Simulation summary

Formula	Space group	System	Theory	Remark	Result	experimental value
Cs3RbS2	P-4m2	-	optB88-vdW	-	hole eff. mass (directional harmonic avg.) 2.079 m_e	-
Ba2 Bi2 O7	#12	-3.6% biaxial strain in the (010) plane	r2SCAN	doubtful	hole eff. mass (directional harmonic avg.) 1.955 m_e	-
rock salt ZnO	-	-0.5% uniaxial strain along [111]	TASK	doubtful	hole eff. mass (directional harmonic avg.) 0.795 m_e	unstrained ZnO (wurtzite, P63mc): hole mass 0.59 m_e
F6 H8 N2 Ti1	#164	-	r²SCAN+D3(BJ)	doubtful	hole eff. mass (directional harmonic avg.) 4.927 m_e	-
Ag2 Cl6 Na1 Sc1	#146	at 3 GPa	PBEsol	doubtful: two programs disagree under PBEsol	hole eff. mass (directional harmonic avg.) 2.330 m_e	-
K1 O3 Ta1	#221	-1% biaxial strain in the (110) plane	r²SCAN-L	doubtful	hole eff. mass (directional harmonic avg.) 1.540 m_e	-
InAl3P3Sb	Pmm2	+1% uniaxial strain along [001]	rev-vdW-DF2	doubtful	hole eff. mass (directional harmonic avg.) 0.243 m_e	-
O3 Sr1 Ti1	#87	+1% biaxial strain in the (001) plane	PBEsol	-	hole eff. mass (directional harmonic avg.) 2.274 m_e; strain energy 0.770 meV per atom; average in-plane normal stress (+ tensile, − compressive) 0.988 GPa	-
Ag3 C6 Cd1 K1 N6	#149	+0.5% biaxial strain in the (0001) plane	MS1	-	hole eff. mass (directional harmonic avg.) 1.108 m_e; strain energy -0.103 meV per atom; average in-plane normal stress (+ tensile, − compressive) 0.075 GPa	-
BaFeTeO6	P312	-	HSE06	-	hole eff. mass (directional harmonic avg.) 2.897 m_e; maximum local spin moment 1.974 μ_B	-
Hf2 Mg2 O8 Sn1	#12	-	r2SCAN	doubtful	hole eff. mass (directional harmonic avg.) 2.302 m_e	-
Pt1 S4 Sn1	#28	-	r2SCAN	-	hole eff. mass (directional harmonic avg.) 0.909 m_e; relative energy vs. Imma ordering -13.74 meV per atom	-